crystal	symmetry	method	formation energy [eV per atom]
ilmenite-type MnNiO3	-	r²SCANh	-1.80
triclinic Hf23PaScSi7O64	#1	r2SCAN meta-GGA	-3.61